{"formula": "V2N", "sg": "P-31m", "xc": "r2SCAN", "heat of formation [eV atom⁻¹]": -1.08, "measured": "formation enthalpy = -264.5 kJ/mol (298 K)"}
{"formula": "TiAlN2", "sg": "I41/amd", "case": "an ordered alloy", "xc": "RPBE on r2SCAN geometries", "heat of formation [eV atom⁻¹]": -1.14}